Simulation summary

Calculations on the reaction Ru(tmm)(CO)3 → C7H5O3Ru* + H* (by C-H scission; Ru(tmm)(CO)3 = tricarbonyl(trimethylenemethane)ruthenium) at a full inhibitor layer of C6H6 (bound by C6H6 → C6H6*; 2.5 per nm²) on clean (0001) surface of ruthenium (1.57 nm² supercell, gas pressure 10 Pa) with transition-state theory on rev-vdW-DF2//r2SCAN+rVV10 (remark: not checked against measurements; an inhibitor lifts off the surface, over an unknown barrier; from a constrained structure, not a true saddle; includes a rearrangement of the surface; the inhibitors move aside, over an unknown barrier; the top may be a constrained point on the way into the layer; with estimated vibrations) yield a log10 of net reaction events per site per second at 150 °C, disregarding competing reactions of -11.8, a log10 of net reaction events per site per second at 250 °C, disregarding competing reactions of -9.9 and a log10 of net reaction events per site per second at 350 °C, disregarding competing reactions of -8.5.
Calculations on the reaction O-H* + Mo(PhEt)2 → O-Mo(PhEt)(PhEt·H)* (Mo(PhEt)2 = bis(ethylbenzene)molybdenum) at a full inhibitor layer of trimethoxy(propyl)silane (bound by Si(nPr)(OMe)3 + H* → SiC5H13O2* + CH4O; 2.8 per nm²), less one molecule per cell, on a-SiO2 with an OH site density of 4.1 sites/nm² (1.45 nm² supercell, gas pressure 10 Pa) with transition-state theory on r2SCAN+rVV10 (remark: not checked against measurements; a spectator ligand has slipped on or left its metal; an unconfirmed saddle; one patch of a glass that a learned potential made; the product can fall back, so it assumes a further step that takes 1 s; the slab has a lower form; with estimated vibrations) yield a log10 of net reaction events per site per second at 150 °C, disregarding competing reactions of -19.0, a log10 of net reaction events per site per second at 250 °C, disregarding competing reactions of -18.4 and a log10 of net reaction events per site per second at 350 °C, disregarding competing reactions of -17.9.
With transition-state theory on ωB97M-V//r2SCAN+rVV10, we obtain for the reaction SiH3Me → SiH2Me* + H* (opening one of the surface's Si-Si bonds; SiH3Me = methylsilane) on H-passivated Si(100)-2×1 with each dimer atom bonded to one H (1.18 nm² supercell, gas pressure 10 Pa) (remark: r2SCAN+rVV10 missed its lab check on sticking probabilities) a log10 of net reaction events per site per second at 150 °C, disregarding competing reactions of -22.6, a log10 of net reaction events per site per second at 250 °C, disregarding competing reactions of -17.9, a log10 of net reaction events per site per second at 350 °C, disregarding competing reactions of -14.7 and a log10 of net reaction events per site per second at 450 °C, disregarding competing reactions of -12.3.
Calculations on the reaction Ru(tmm)(CO)3 → Ru(tmm)(CO)2* + CO* (Ru(tmm)(CO)3 = tricarbonyl(trimethylenemethane)ruthenium) at a full inhibitor layer of butanal (bound by butanal → C4H7O* + ½ H2; 5.6 per nm²), less one molecule per cell, on bare TiN(100) surface (1.78 nm² supercell, gas pressure 10 Pa) with transition-state theory on optB88-vdW//r2SCAN+rVV10 (remark: not checked against measurements; the product can fall back, so it assumes a further step that takes 1 s; with estimated vibrations) yield a log10 of net reaction events per site per second at 150 °C, disregarding competing reactions of -24.1, a log10 of net reaction events per site per second at 250 °C, disregarding competing reactions of -20.0 and a log10 of net reaction events per site per second at 350 °C, disregarding competing reactions of -17.4.
With transition-state theory on rev-vdW-DF2//r2SCAN+rVV10, we obtain for the reaction O-H* + SiMe2(NMe2)2 → O-SiMe2(NMe2)* + HNMe2 (SiMe2(NMe2)2 = bis(dimethylamino)dimethylsilane) on OH-covered Cu2O(100) (5.6 bridging OH per nm²), a model for native Cu oxide (1.43 nm² supercell, gas pressure 10 Pa) (remark: this method missed its lab check on sticking probabilities) a log10 of net reaction events per site per second at 150 °C, disregarding competing reactions of -4.1, a log10 of net reaction events per site per second at 250 °C, disregarding competing reactions of -3.9, a log10 of net reaction events per site per second at 350 °C, disregarding competing reactions of -3.8 and a log10 of net reaction events per site per second at 450 °C, disregarding competing reactions of -3.6.
Calculations on the reaction RuO4 → RuO4* (in which the surface's Si-N bond parts) at a full inhibitor layer of octylphosphonic acid (bound by OctPO3H2 + NH2* → PC8H18O3* + NH3; 4.3 per nm²) on amorphous Si3N4 surface with 4.3 NH2 nm⁻² and 4.3 NH nm⁻² (1.16 nm² supercell, gas pressure 10 Pa) with transition-state theory on optB88-vdW//r2SCAN+rVV10 (remark: not checked against measurements; from a constrained structure, not a true saddle; its edge-sharing tetrahedra may be unusually reactive; one patch of a glass that a learned potential made; the final products' energy is unknown; the slab has a lower form; with estimated vibrations) yield a log10 of net reaction events per site per second at 150 °C, disregarding competing reactions of -59.7, a log10 of net reaction events per site per second at 250 °C, disregarding competing reactions of -48.1 and a log10 of net reaction events per site per second at 350 °C, disregarding competing reactions of -40.2.
With transition-state theory on HSE06-D3(BJ)//r2SCAN+rVV10, we obtain for the reaction O-H* + Hf(MeCp)2Me(OMe) → O-Hf(MeCp)2Me* + MeOH (Hf(MeCp)2Me(OMe) = methoxo(methyl)bis(methylcyclopentadienyl)hafnium) at a full inhibitor layer of butylphosphonic acid (bound by BuPO3H2 + OH* → PC4H10O3* + H2O; 3.3 per nm²) on a-HfO2 with an OH site density of 6.7 sites/nm² (1.19 nm² supercell, gas pressure 10 Pa) (remark: not checked against measurements; a spectator ligand has slipped on or left its metal; no saddle was found; one patch of a glass that a learned potential made; the products lie above the transition state; with estimated vibrations) a log10 of net reaction events per site per second at 150 °C, disregarding competing reactions of -30.4, a log10 of net reaction events per site per second at 250 °C, disregarding competing reactions of -24.9 and a log10 of net reaction events per site per second at 350 °C, disregarding competing reactions of -21.2.
Calculations on the reaction [C5H7O2]* + Ru(tmm)(CO)3 → [C5H7O2]Ru(tmm)(CO)2* + CO (Ru(tmm)(CO)3 = tricarbonyl(trimethylenemethane)ruthenium) at a full inhibitor layer of acetylacetone (enol) (bound by Hacac + OH* → C5H7O2* + H2O; 3.1 per nm²), less one molecule per cell, on a-Ta2O5 with an OH site density of 4.7 sites/nm² (1.27 nm² supercell, gas pressure 10 Pa) with transition-state theory on optB88-vdW//r2SCAN+rVV10 (remark: not checked against measurements; one patch of a glass that a learned potential made; the slab has a lower form; with estimated vibrations) yield a log10 of net reaction events per site per second at 150 °C, disregarding competing reactions of -8.5, a log10 of net reaction events per site per second at 250 °C, disregarding competing reactions of -6.9 and a log10 of net reaction events per site per second at 350 °C, disregarding competing reactions of -5.7.